Within AM05, Ca4Sc2Ga4O13 (space group I-42m) (remark: doubtful: it includes the strain energy of another functional's geometry) is found to have an enthalpy of mixing ΔH_mix from the I-43m end members Ca4Sc6O13 and Ca4Ga6O13 of 5.175 meV per atom.